1. ScZrCoIr (F-43m, No. 216): r²SCAN electrons per atom (filled shells, Ir 5d) 8.0, band centre from the Fermi level (filled shells, Ir 5d) -3.38 eV